Computed values

SevenNet-0 (machine-learned potential) predicts that Pb<sub>2</sub>SbNbO<sub>6</sub> (Amm2) (remark: without LO-TO splitting) has a highest optical phonon frequency at Γ of 733 cm-1.